compound; system; method; work function φ [eV]
Cu3Au-type MnPt3; (311) face, film thickness 7.0 Å; DFT-PBEsol; 5.14